DFT results

| Compound | Symmetry | Case | Theory | Remark | Result |
|---|---|---|---|---|---|
| Ga2CS | I-42d | -2.4% biaxial strain in the (100) plane | hybrid DFT (HSE06) | - | calculated smallest valence-to-conduction band gap at the same k-point 2.334 eV |
| Nb3Mo3SnGe | R3 | - | HISS | - | mean density of states in a window of roughly ±0.2 eV centred on E_F 0.286 states/eV per atom |
| Ga2SeS3 | P1 | - | hybrid DFT (HSE06) | doubtful | ΔE_mix vs. P1 GaSe₂ and P1 GaS₂ -11.29 meV atom⁻¹ |
| MgZrIrAl | F-43m, cubic | - | DFT (PBEsol) | - | electron effective mass m* 1.21 m₀ |